1. LiCuSc2S4 (I-42m), on the lattice of LiCuSc2Se4: HSE12 (remark: without LO-TO splitting) top optical phonon 312 cm-1
2. TiTa4 (R-3m), -1.2% biaxial strain in the (0001) plane: PBEsol (remark: without LO-TO splitting) top optical phonon 196 cm-1